First-principles data

## AsIn$_{4}$PSb$_{2}$ in I$\bar{4}$, #82, +1.5% shear, axes [001] and [110]
HSE12s results
calculated bandgap: 0.51 eV

## Co$_{8}$NiRu$_{2}$ in C2/m, #12
PBEsol results
calculated bandgap: 0.00 eV

## N$_{4}$TaTi$_{7}$ in P3m1, #156
HSE06 results
calculated bandgap: 0.00 eV

## MgC2 in P42/mnm, +1.5% biaxial strain in the (110) plane, other dimensions held
mTASK results
calculated bandgap: 3.76 eV

## Nb$_{3}$Si$_{2}$ in P4/mbm, #127, -3% biaxial strain parallel to (110), zero out-of-plane strain
PBEsol results
calculated bandgap: 0.00 eV

## Cr$_{2}$HgO$_{4}$ in I4$_{1}$/amd, #141
LDA results
calculated bandgap: 0.32 eV

## CO2 in Pbcn
SCAN+rVV10 results
calculated bandgap: 7.19 eV

## AlIn$_{4}$N$_{3}$P$_{2}$ in Cm, #8
r2SCAN results
calculated bandgap: 0.00 eV

## NiAs-type IrSb
r²SCAN+SOC results
calculated bandgap: 0.00 eV

## HgMgS$_{2}$ in Cm, #8, (001)-plane biaxial strain: -2%
PBEsol results
calculated bandgap: 1.05 eV

## AuIn$_{2}$Pd in P3m1, #156
PBEsol results
calculated bandgap: 0.00 eV

## karrooite (MgTi2O5) in Cmcm, +0.8% biaxial strain in the (010) plane
MS2 results
calculated bandgap: 3.21 eV
experiment: unstrained MgTi2O5 (Cmcm): band gap 3.6 eV (298 K)